Computed values

According to LDA, orthorhombic Ca3ZnO4 (Amm2) (remark: doubtful: it includes the strain energy of another functional's geometry) has a formation energy per atom of -2.67 eV/atom.
According to PET-OMat-S (machine-learned potential), hexagonal ZnNi5 (P-62m) has a formation energy per atom of -0.06 eV/atom.
According to GGA-PBEsol, SnIn2GeP4 (Fmm2) (+1.5% biaxial strain in the (001) plane) has a D(E) averaged from about 0.2 eV below to about 0.2 eV above E_F of 0.118 states/eV per atom, an energy relative to the unstrained structure of 2.710 meV atom⁻¹ and a mean in-plane stress (negative in compression) of 1.220 GPa.
At the r²SCAN-L level, rhombohedral Ag3Sn4 (R-3m) (at the lattice parameters of Ag3Al4) (remark: doubtful: the k-mesh, or the interpolation on it, may be too coarse) shows a D(E) averaged from about 0.2 eV below to about 0.2 eV above E_F of 0.313 states/eV per atom.
At the PET-OMat-S (machine-learned potential) level, orthorhombic PtPd3 (Cmmm) shows a formation energy per atom of -0.04 eV/atom.
According to BLYP, orthorhombic La2Al (Pnma) has a D(E) averaged from about 0.4 eV below to about 0.4 eV above E_F of 1.083 states/eV per atom.
According to SCAN+rVV10, trigonal ScSiS3 (P-31m) has a formation energy per atom of -1.46 eV/atom.
At the HSE06 level, cubic CrIr3 (Pm-3m) (remark: doubtful) shows a D(E) averaged from about 0.2 eV below to about 0.2 eV above E_F of 0.496 states/eV per atom, a spin polarisation in the vicinity of the Fermi level of 40.93 % and a largest atomic spin magnetic moment of 2.899 μB.